Formula & Symmetry & Case & Theory & Mean distance to the nearest neighbour [Å] & Distance between the film's outermost nuclei [Å] & Shortest distance between two atoms [Å] \\
\hline
Rh$_2$Sn$_2$Sr(101) surface & I4/mmm & slab thickness = 12.3 Å & r2SCAN meta-GGA & 2.715 & 11.69 & 2.500 \\
In$_2$Pd$_2$RhSnY$_3$(010) surface & Amm2 & slab thickness = 19.7 Å & r2SCAN meta-GGA & 2.816 & 18.08 & 2.687 \\